Calculated properties

## FeAl2O4 (iron aluminate) in I41/amd, gold dopant on an iron site, 1 in every 4 substituted
PBEsol results
unit cell dimension a: 5.785 Å
lattice constant c: 8.246 Å
average of the 4 shortest interatomic distances from the doping site: 2.146 Å
lattice volume change on a per-atom basis: 2.796 %

## Zr5CN4 in C2/m
r2SCAN results
unit cell dimension a: 10.81 Å
unit cell dimension b: 3.265 Å
lattice constant c: 7.991 Å

## silicon-II, substitutional gallium atom, 1 in every 32 substituted
PBE results
unit cell dimension a: 4.806 Å
lattice constant c: 2.683 Å
average of the 6 shortest interatomic distances from the doping site: 2.645 Å
lattice volume change on a per-atom basis: 0.925 %

## Pt-Ni compound PtNi5 in Pmmm
PBE results
unit cell dimension a: 2.600 Å
unit cell dimension b: 3.536 Å
lattice constant c: 7.702 Å
ρ_calc: 11.46 g/cm^3
average distance from each atom to its closest neighbor: 2.474 Å
min. internuclear distance: 2.443 Å

## ordered Mg0.5Zn0.5O in Cm, aluminum dopant on a zinc site (site 2 of 2), 12.5% Al substitution
PBE results
unit cell dimension a: 11.87 Å
unit cell dimension b: 3.303 Å
lattice constant c: 5.675 Å
average of the 4 shortest interatomic distances from the doping site: 1.822 Å
lattice volume change on a per-atom basis: -0.007 %

## Pt3S2Se4 in C2/m
PBE+D3(BJ) results
unit cell dimension a: 11.53 Å
unit cell dimension b: 3.701 Å
lattice constant c: 8.033 Å

## CuAu-ordered GaAs0.5Sb0.5
r2SCAN results
unit cell dimension a: 4.173 Å
lattice constant c: 5.909 Å

## Li4GeS3O in Cmc21, gallium dopant on a germanium site, 1 in every 4 substituted
PBE results
unit cell dimension a: 9.633 Å
unit cell dimension b: 8.816 Å
lattice constant c: 6.981 Å
mean distance between the dopant and the closest atom: 1.889 Å
lattice volume change on a per-atom basis: -0.234 %

## In7Sb7S7PTe13 in R3
r2SCAN+D3(BJ) results
unit cell dimension a: 10.79 Å
lattice constant c: 29.55 Å

## ordered Ga0.25Al0.75P0.75As0.25 in R3m
LDA results
unit cell dimension a: 3.876 Å
lattice constant c: 37.99 Å
ρ_calc: 3.210 g/cm^3
average distance from each atom to its closest neighbor: 2.360 Å
min. internuclear distance: 2.345 Å

## wurtzite ZnO in P63mc, Ga substituting for Zn, 12.5% Ga
PBE results
unit cell dimension a: 3.295 Å
lattice constant c: 5.351 Å
average of the 4 shortest interatomic distances from the doping site: 1.925 Å
lattice volume change on a per-atom basis: 1.342 %

## GeSb2SeTe3, ultrathin sheet
PBEsol results
unit cell dimension a: 4.142 Å
thickness between the outermost atoms: 10.63 Å

## Co2NiAl in I4/mmm
PBEsol results
unit cell dimension a: 3.518 Å
lattice constant c: 7.070 Å
ρ_calc: 7.725 g/cm^3
average distance from each atom to its closest neighbor: 2.488 Å
min. internuclear distance: 2.488 Å

## Ca-Mg-Co compound CaMg9Co2 in P6/mmm
PBEsol results
unit cell dimension a: 8.785 Å
lattice constant c: 3.955 Å
ρ_calc: 2.367 g/cm^3
average distance from each atom to its closest neighbor: 2.716 Å
Co–neighbour distance averaged over the 9 closest atoms: 2.635 Å

## ordered In0.75Al0.25N in Pm
PBE results
unit cell dimension a: 5.610 Å
unit cell dimension b: 3.449 Å
lattice constant c: 6.021 Å

## MgPd5P (magnesium palladium phosphide) in P4/mmm, copper dopant on a magnesium site, 1 in every 4 substituted
PBEsol results
unit cell dimension a: 3.884 Å
lattice constant c: 6.806 Å
average of the 12 shortest interatomic distances from the doping site: 2.745 Å
lattice volume change on a per-atom basis: -0.914 %